First-principles data

We ran r²SCAN on LaN2Y in #166 and found that its calculated band gap is 0.61 eV.
We ran evGW0 on AlBCaO4 in #62 and found that its calculated band gap is 8.59 eV.